Computed values

Formula; Space group; Theory; Result
Sr3VN3; P63/m, No. 176; DFT-r2SCAN; "m_h (∥ ab) 48 m_e; hole effective mass along the c axis 0.90 m_e"
TiNbB4; P6/mmm, No. 191; DFT-r2SCAN; "plasma energy ħω_p 6.82 eV; r.m.s. Fermi speed 8.23 ×10⁵ m/s; electrical resistivity times electron MFP 8.90 ×10⁻¹⁶ Ω m²; min. plasma freq. 6.76 eV; maximum plasma energy ħω_p 6.84 eV; resistivity–mean free path product along the best axis 8.79 ×10⁻¹⁶ Ω m²"
LiBa3TcO6; C2/c, No. 15; DFT-r2SCAN; μ_Tc 1.07 Bohr magnetons
MgFe2RuC; P4/mmm, No. 123; DFT-r2SCAN; "elastic tensor component C11 308 GPa; elastic tensor component C12 82.8 GPa; elastic tensor component C13 83.5 GPa; elastic tensor component C33 426 GPa; elastic tensor component C44 85.0 GPa; elastic tensor component C66 71.8 GPa"
Fe3TeO8; P2; r²SCAN+U; "mean atoms-in-molecules (AIM) basin volume for Fe 7.4 Å3; mean atoms-in-molecules (AIM) basin volume for Te 8.4 Å3; mean atoms-in-molecules (AIM) basin volume for O 11.8 Å3"
Cs6SI2Br2; C2/m, No. 12; r²SCAN+rVV10; "ΔE_hull 82 meV atom⁻¹; cohesive energy E_c 2.91 eV/atom; volumetric mass density 3.39 g/cc; formation energy with SOC -1.666 eV/atom"
LaPdAlSi2; I-4m2, No. 119; DFT-r2SCAN; "mean atoms-in-molecules (AIM) basin volume for La 21.0 Å3; mean atoms-in-molecules (AIM) basin volume for Pd 20.4 Å3; mean atoms-in-molecules (AIM) basin volume for Al 7.7 Å3; mean atoms-in-molecules (AIM) basin volume for Si 21.3 Å3"
Y6C2PS3; C2/m; DFT-r2SCAN; bulk elastic modulus 103 GPa
Nb2Co3Zn; P63/mmc; DFT-r2SCAN; "first-neighbor distance r(Co–Co) 2.33 Å; NN Co–Zn separation 2.48 Å; NN Nb–Co separation 2.82 Å"
ZrRhAu2; I-4m2, No. 119; DFT-r2SCAN; "absorption cross section per unit volume of a small sphere in water from 400 to 700 nm 9.7 μm²/μm³; absorption cross section per unit volume of a small sphere in water from 700 to 1350 nm 2.8 μm²/μm³"
La4Cu4O4Se3S; P4mm, No. 99; DFT-HSE06; theoretical bandgap 2.76 eV
In3GaN4; Cm, No. 8; DFT-r2SCAN; energy offset between the first and second valence bands 0.01 eV
Cs2PdPt3O6; R-3m; DFT-r2SCAN; theoretical bandgap 0.31 eV
Sr5Mg19Ge12; P-62m, No. 189; DFT-r2SCAN; mean atomic volume 22.5 A^3/atom
MgNbIrZn; F-43m, No. 216; DFT-r2SCAN; "shear modulus μ 61.1 GPa; modulus of elasticity 163 GPa; Poisson's ratio 0.34; volumetric mass density 9.97 g/cc; hydrostatic bulk modulus 168 GPa; universal anisotropy index (5G_V/G_R + K_V/K_R − 6) 2.1"
Y6Mg23Zn; Fm-3m, No. 225; DFT-r2SCAN; "spectral position of the reflectivity minimum 690 nm; reflectivity at the dip wavelength 64 %"